Simulation summary

## monoclinic HfO2, Mo interstitial (Mo_i), net spin 1 μB at charge -3 and 0 μB at charge -4
DFT-r2SCAN results
remark: one charge is never the lowest (negative U); one charge would lose its carrier to a band; the host also self-traps holes; such energies were too low in their lab check
vertical emission energy if radiative (hole capture at charge -4): 3.90 eV